Simulation summary

| Compound | System | Theory | Remark | Result |
|---|---|---|---|---|
| Be + Fe system (two neutral atoms in free space) | lowest-energy electronic solution found, vs. two non-interacting atoms | scalar-relativistic CCSD(T) | not checked against measurements | E_int at R = 0.1 Å 7558.6 eV; E_int at R = 0.125 Å 5295.3 eV; E_int at R = 0.15 Å 3888.5 eV; E_int at R = 0.2 Å 2262.5 eV; E_int at R = 0.25 Å 1399.1 eV; E_int at R = 0.3 Å 909.0 eV |
| Si₀.₅Ge₀.₅(100)-(2×1) with one H per dimer atom | etch step (*Ge)2(*SiH)GeH + H2O(g) → (*Ge)(*SiH)GeH(OH) + *GeH (H2O breaking the Ge-Ge back bond), simulation cell with a 1.22 nm² cross-section parallel to the surface | RPBE//r²SCAN+rVV10 | r2SCAN+rVV10 missed its lab check on barriers; one random arrangement of the alloy | E(TS) − E(adsorbed state) 1.67 eV; transition-state energy vs. reactants at infinite separation 1.77 eV; activation energy of the reverse reaction 0.74 eV; overall barrier (largest rise from any state to a later one) 1.77 eV |
| clean (111) facet of Pt | reaction Ru(dmbd)(CO)3 → C9H9O3Ru* + H* (by C-H scission; Ru(dmbd)(CO)3 = tricarbonyl(2,3-dimethylbutadiene)ruthenium), 1.07 nm² supercell, gas pressure 10 Pa | transition-state theory on optB88-vdW//r²SCAN+rVV10 | r2SCAN+rVV10 missed its lab check on sticking probabilities; its electronic state is in doubt; the adsorbed molecule has a nearly broken bond; with estimated vibrations | Arrhenius activation energy referenced to the adsorbed state at 250 °C 0.62 eV; log10 of the forward rate constant from the adsorbed state (s⁻¹) at 250 °C 7.0 |
| α-cristobalite SiO₂(101) surface with a single-silanol density of 4.9 nm⁻² | reaction O-HfCl3* + MeOH → O-HfCl2(OMe)* + HCl (co-reactant's ligand exchange; following O-H* + HfCl4 → O-HfCl3* + HCl; the grafted Hf is bonded to one O and one OH of the surface), cell cross-section 1.63 nm² parallel to the surface | r²SCAN+rVV10 | - | TS distance between the H and Cl atoms that become bonded 1.59 Å; TS distance between the Hf and O atoms that become bonded 2.04 Å; d(O–H) at the TS (bond cleaved) 1.15 Å; d(Hf–Cl) at the TS (bond cleaved) 3.67 Å; minimum possible magnitude of the imaginary frequency at the saddle point 80 cm-1 |
| an isolated pair of neutral Li and Ba atoms | lowest electronic state found, spin-unrestricted | scalar-relativistic ωB97M-V | unlike r2SCAN's | twice the total spin projection (2S_z) at 0.1 Å 1; twice the total spin projection (2S_z) at 0.4 Å 1; twice the total spin projection (2S_z) at 0.5 Å 1; twice the total spin projection (2S_z) at 2.2 Å 1; twice the total spin projection (2S_z) at 2.4 Å 1 |
| Sn_6 cluster on the clean α-Al₂O₃(0001) surface | most stable flat-lying geometry | r²SCAN+rVV10 | the flat form isn't level | smallest Sn-Sn separation within the cluster 2.89 Å; distance to the nearest surface O atom 2.23 Å; net Bader charge of the cluster 0.63 e; sum of the Hirshfeld spin moments of the cluster atoms 0.0 μ_B; adhesion energy relative to the free cluster frozen in its supported geometry (positive = bound) 5.03 eV |
| F interstitial in 10:1:1 (In:Ga:Zn) amorphous In-Ga-Zn oxide | fluoride bridging three In atoms when the charge is -1, In–F bonds 2.16 Å, 2.33 Å and 2.52 Å long, EF at the conduction band bottom, F chemical potential taken from ½F₂ | r2SCAN | a learned potential made the glass; not checked against measurements; one site in one model | formation energy in charge state -1 -2.97 eV |
| polar orthorhombic (Pca21) ZrO₂ with Ga on 6.25% of the cation sites and Ta on 6.25% of the cation sites | cell and ions relaxed to zero stress, single Zr₂₈Ga₂Ta₂O₆₄ SQS cell, single-domain state, 1 along the long axis, 3 along P measured from the fluorite phase | PBEsol | not checked against measurements | piezoelectric modulus d33 -2.4 pm/V; piezoelectric modulus d31 -5.1 pm/V; piezoelectric modulus d32 -3.1 pm/V; piezoelectric modulus d15 -4.8 pm/V; piezoelectric modulus d24 12.4 pm/V; effective piezoelectric coefficient d33,f of a clamped film along c -4.76 pm/V |